Calculated properties

Pd3AuTe6 (R3, rhombohedral) / r2SCAN+rVV10 / density of states at the Fermi level with spin-orbit coupling 0.51 per eV per atom